First-principles data

- β-Ga2O3 (C2/m), Fe substituting for Ga neighboring Zn substituting for Ga (FeGa–ZnGa), charge +1, spin 3/2, on the Ga site with 4 O at a mean 1.84 Å and the Ga site with 6 O at a mean 2.00 Å, about C1 symmetry, nucleus: O with 1 Fe at 1.81 Å and 2 Ga at 1.93 to 2.07 Å, 1.81 Å from the atom with the most spin: r²SCAN on HSE06 geometries (remark: the ground state is unsure) ¹⁷O CQ -5.65 MHz, spin-up minus spin-down electron count in the atom's Voronoi cell 0.120 electrons
- alpha-Al2O3 (R-3c), interstitial Ru, charge +1, spin 1/2, about Ci symmetry, nucleus: O with 4 Al at 1.86 to 2.06 Å and 1 Ru at 2.23 Å, 2.23 Å from the atom with the most spin, mean of 2 alike: PBEsol on HSE06 geometries (remark: the sign means little, as η is near 1) ¹⁷O CQ 1.39 MHz
- ZnO, Li substituting for Zn neighboring a Zn-site vacancy (LiZn–VZn), charge -1, spin 1, about C1 symmetry, nucleus: O with 2 Zn at 1.97 Å and 1 Li at 1.99 Å, with the most spin: r²SCAN on HSE06 geometries ¹⁷O CQ -12.2 MHz, spin-up minus spin-down electron count in the atom's Voronoi cell 0.798 electrons
- monoclinic ZrO2 (P21/c), Nb substituting for Zr neighboring an O-site vacancy (NbZr–VO), charge -2, spin 1/2, on the O site with 4 Zr at a mean 2.21 Å, about C1 symmetry, nucleus: O with 2 Zr at 1.99 to 2.08 Å and 1 Nb at 2.32 Å, 2.32 Å from the atom with the most spin: r²SCAN on HSE06 geometries ¹⁷O CQ -0.62 MHz, spin-up minus spin-down electron count in the atom's Voronoi cell 0.015 electrons
- ordered Hf0.5Zr0.5O2 (Pc), Ta substituting for Hf neighboring interstitial H (Ta_Hf–H_i), polar orthorhombic phase, Hf and Zr in alternate (001) planes, charge +1, spin 1/2, about C1 symmetry, nucleus: O with 1 Ta at 2.05 Å, 1 Zr at 2.15 Å, 1 Hf at 2.17 Å and 1 H at 2.18 Å, 2.05 Å from the atom with the most spin: r²SCAN on HSE06 geometries (remark: this charge is never the stable one) ¹⁷O CQ 2.37 MHz, spin-up minus spin-down electron count in the atom's Voronoi cell 0.036 electrons
- monoclinic HfO2 (P21/c), S substituting for O neighboring Si substituting for Hf (SO–SiHf), charge +1, spin 1/2, on the O site with 4 Hf at a mean 2.20 Å, about C1 symmetry, nucleus: O with 3 Hf at 2.03 to 2.15 Å, 3.14 Å from the atom with the most spin: r²SCAN on HSE06 geometries (remark: this charge is never the stable one) ¹⁷O CQ -0.55 MHz, spin-up minus spin-down electron count in the atom's Voronoi cell 0.029 electrons
- rutile SnO2 (P42/mnm), Mn on Sn's site, charge 0, spin 3/2, about D2h symmetry, nucleus: O with 1 Mn at 1.94 Å and 2 Sn at 2.08 to 2.09 Å, 1.94 Å from the atom with the most spin, mean of 4 alike: r²SCAN on HSE06 geometries ¹⁷O CQ 6.78 MHz, spin-up minus spin-down electron count in the atom's Voronoi cell 0.011 electrons
- antiferrodistortive TiSrO3, Co substituting for Ti (CoTi), charge 0, spin 1/2, about C1 symmetry, nucleus: O with 1 Ti at 1.92 Å, 1 Co at 1.94 Å and 4 Sr at 2.67 to 2.78 Å, 1.94 Å from the atom with the most spin: r²SCAN on HSE06 geometries (remark: some of the distortion may be the host's own) ¹⁷O CQ -4.68 MHz, spin-up minus spin-down electron count in the atom's Voronoi cell 0.019 electrons
- rutile GeO2, Sc substituting for Ge (ScGe), charge 0, spin 1/2, about Cs symmetry, nucleus: O with 3 Ge at 1.89 to 1.91 Å, 2.61 Å from the atom with the most spin, mean of 2 alike: r²SCAN on HSE06 geometries ¹⁷O CQ 7.03 MHz, spin-up minus spin-down electron count in the atom's Voronoi cell 0.044 electrons
- diamond (C), substitutional N dopant neighboring a substitutional O dopant (NC–OC), charge 0, spin 1/2, about Cs symmetry, nucleus: O with 2 C at 1.39 Å, part of the defect, 2.01 Å from the atom with the most spin: r²SCAN on HSE06 geometries ¹⁷O CQ -12.8 MHz, spin-up minus spin-down electron count in the atom's Voronoi cell 0.098 electrons
- low quartz (SiO2), C substituting for Si neighboring S substituting for O (CSi–SO), charge +1, spin 1/2, about C1 symmetry, nucleus: O with 2 Si at 1.61 Å, 2.88 Å from the atom with the most spin: r²SCAN on HSE06 geometries ¹⁷O CQ -4.54 MHz, spin-up minus spin-down electron count in the atom's Voronoi cell 0.038 electrons
- hafnon (HfSiO4), La substituting for Hf neighboring interstitial H (La_Hf–H_i), charge +1, spin 1/2, about C1 symmetry, nucleus: O with 1 Si at 1.66 Å and 2 Hf at 2.19 to 2.30 Å, 2.24 Å from the atom with the most spin: hybrid DFT (HSE06) (remark: the defect's images may have set the spin's place; the sign means little, as η is near 1) ¹⁷O CQ 4.31 MHz, η_EFG 0.92
- A-La2O3, Cu substituting for La (CuLa), charge +1, spin 1/2, about C1 symmetry, nucleus: O with 5 La at 2.68 to 2.81 Å and 2 O at 2.92 to 2.98 Å, with the most spin: r²SCAN on HSE06 geometries (remark: a lower, rearranged state exists) ¹⁷O CQ -14.1 MHz, spin-up minus spin-down electron count in the atom's Voronoi cell 0.792 electrons
- ZrSiO4 (I41/amd), Al substituting for Si neighboring N substituting for O (AlSi–NO), charge +3, spin 1/2, about C1 symmetry, nucleus: O with 1 N at 1.16 Å and 2 Zr at 2.44 to 2.65 Å, 1.16 Å from the atom with the most spin: r²SCAN on HSE06 geometries ¹⁷O CQ 7.57 MHz, spin-up minus spin-down electron count in the atom's Voronoi cell 0.235 electrons
- cubic Y2O3 (Ia-3), Fe substituting for Y (FeY), charge -2, spin 3/2, on the Y site with 6 O at a mean 2.28 Å, about C1 symmetry, nucleus: O with 4 Y at 2.22 to 2.29 Å, 3.72 Å from the atom with the most spin: r²SCAN on HSE06 geometries (remark: the sign means little, as η is near 1) ¹⁷O CQ 0.96 MHz
- MgO, N substituting for O neighboring Na substituting for Mg (NO–NaMg), charge +1, spin 1/2, about Cs symmetry, nucleus: O with 6 Mg at 2.09 to 2.17 Å, 2.7 Å from the atom with the most spin, mean of 2 alike: r²SCAN on HSE06 geometries (remark: this charge is never the stable one; the sign means little, as η is near 1) ¹⁷O CQ 0.80 MHz
- anatase TiO2 (I41/amd), Cr on Ti's site, charge +2, spin 1, about Cs symmetry, nucleus: O with 1 Cr at 1.87 Å and 2 Ti at 2.00 to 2.01 Å, 1.87 Å from the atom with the most spin, mean of 2 alike: r²SCAN on HSE06 geometries (remark: a lower, rearranged state exists; the ground state is unsure) ¹⁷O CQ -3.27 MHz, spin-up minus spin-down electron count in the atom's Voronoi cell 0.091 electrons